At the B2GP-PLYP-D3(BJ)//ωB97X-D3(BJ) level, the gas-phase dissociative electron attachment e⁻ + CHClBrI → CHBrI⁻ + Cl (remark: not checked against measurements) shows a reaction threshold energy from thermochemistry at 0 K of 1.36 eV.
At the CCSD(T)//ωB97X-D3(BJ) level, the gas-phase dissociative ionization e⁻ + InCl2(OMe) → InCl2 + OCH3⁺ (rearranged) + 2 e⁻ (remark: not checked against measurements) shows a reaction threshold energy from thermochemistry at 0 K of 10.13 eV.
According to r²SCAN-D4//ωB97X-D3(BJ), the gas-phase dissociative ionization e⁻ + GeMe3(acac) → GeMe2(acac) + CH3⁺ + 2 e⁻ (acac: acetylacetonato) (remark: not checked against measurements) has a reaction threshold energy from thermochemistry at 0 K of 12.30 eV.
At the PBE0-D3(BJ)//ωB97X-D3(BJ) level, the gas-phase ion-pair formation e⁻ + AlCpCl2 → AlCl2⁻ + Cp⁺ + e⁻ (remark: not checked against measurements) shows a reaction threshold energy from thermochemistry at 0 K of 9.38 eV.
At the PBE0-D3(BJ)//ωB97X-D3(BJ) level, the gas-phase ion-pair formation e⁻ + Ta(O)Me → TaO⁺ + CH3⁻ + e⁻ (remark: not checked against measurements) shows a reaction threshold energy from thermochemistry at 0 K of 10.63 eV.
At the CCSD(T)//ωB97X-D3(BJ) level, the loss of F⁻ from SnF3Cl on gas-phase electron attachment to leave neutral SnF2Cl (remark: not checked against measurements) shows a reaction threshold energy from thermochemistry at 0 K of 1.36 eV.
At the ωB97M-V//ωB97X-D3(BJ) level, the process LuH(g) + e⁻ → Lu⁺(g) + H(g) + 2e⁻ (remark: not checked against measurements) shows a reaction threshold energy from thermochemistry at 0 K of 8.42 eV.
According to B2GP-PLYP-D3(BJ)//ωB97X-D3(BJ), the gas-phase DEA channel Rh(CO)4 + e⁻ → Rh(CO)3⁻ + CO (remark: not checked against measurements) has a reaction threshold energy from thermochemistry at 0 K of -1.65 eV.
At the PBE0-D3(BJ)//ωB97X-D3(BJ) level, the gas-phase dissociative electron attachment e⁻ + AgMe → Ag + CH3⁻ (remark: not checked against measurements) shows a reaction threshold energy from thermochemistry at 0 K of 1.80 eV.
According to PBE0-D3(BJ)//ωB97X-D3(BJ), the gas-phase dissociative electron attachment e⁻ + AlH2Cl → AlHCl + H⁻ (remark: not checked against measurements) has a reaction threshold energy from thermochemistry at 0 K of 2.76 eV.
At the ωB97M-V//ωB97X-D3(BJ) level, the loss of Cl⁻ from RuH2Cl on gas-phase electron attachment to leave neutral RuH2 (remark: not checked against measurements; a species has a lower, rearranged form) shows a reaction threshold energy from thermochemistry at 0 K of -0.19 eV.
According to B2GP-PLYP-D3(BJ)//ωB97X-D3(BJ), the gas-phase ion-pair formation e⁻ + PMe2(NHMe) → PMe(NHMe)⁺ + CH3⁻ + e⁻ (remark: not checked against measurements) has a reaction threshold energy from thermochemistry at 0 K of 9.27 eV.